Computed values

[PBEsol at r2SCAN's lattice] InGaZnO₄ (IGZO) (P2/m, monoclinic), substitutional P impurity at the O site, row-type Ga/Zn arrangement, net charge +1, symmetry strictly C1 but almost Cs (remark: the structure may be metastable in r2SCAN): P-O bond distance at the defect site = 1.710 Å